When HfO₄Sn (Cmmm, No. 65) is calculated with DFT (r2SCAN), the ΔE vs. competing phases is 26 meV/atom.